{"compound": "Ag₄CuZn₅", "space_group": "P4/mmm", "method": "HISS", "N(E) within ~0.2 eV of E_F [states/eV per atom]": 0.212}